Simulation summary

adsorbate-free Co(0001), surface Co atom (bonded to 9 Co, and to 2 F of the adsorbate; 0.1 Å above the adsorbate-free surface's top heavy atom) beside reacted XeF2 (split into Xe (with no bond to the surface) and 2 × F (on Co)), surface coverage 1.19 nm⁻² by r2SCAN ΔSCF on r2SCAN+rVV10 geometries (remark: its lab check passed, but had no case like this; its calibration, in a metal, may not carry over; other products may be lower; about the mean of a spin-split line) -> Co 2p3/2 XPS peak position on a Fermi-referenced binding-energy scale calibrated with one measured line 778.35 eV
clean CoSi₂(111) with the surface stacking sequence Si/Co/Si, surface Co atom (bonded to 7 Si, and to Ge of the adsorbate; 0.4 Å below the adsorbate-free surface's top heavy atom) beside reacted GeCl4 (split into Cl3Ge (on Co and Si) and Cl (on Co and Si)), surface coverage 0.91 nm⁻² by RPBE ΔSCF on r2SCAN+rVV10 geometries (remark: its lab check passed, but had no case like this; its calibration, in a metal, may not carry over; other products may be lower) -> Co 2p3/2 XPS peak position on a Fermi-referenced binding-energy scale calibrated with one measured line 778.73 eV